Compound	System	Functional	Y–P interatomic distance (4 closest P neighbours) [Å]	Longitudinal force constant Φ_L(Y–P) for the 4 P atoms nearest to Y [eV/Å²]
InP	Y-on-In substitution (YIn), electrically neutral	r²SCAN	2.69	6.2